VSb2Se4 in C2/m, neutral Sb monovacancy (v_{Sb}) (site 1 of 2), 28-atom host supercell; rVV10 (remark: doubtful: it relaxed to a cell whose proportions differ from the given one's by over 8%); average DOS within approximately ±0.4 eV of the Fermi level: 0.443 states/eV per atom; spin polarization ratio near the Fermi energy: 95.46 %; total magnetic moment per cell: 9 μB; maximum site-projected spin moment: 2.333 μB
Nb6Ru7 in R-3m; LDA; average DOS within approximately ±0.4 eV of the Fermi level: 1.175 states/eV per atom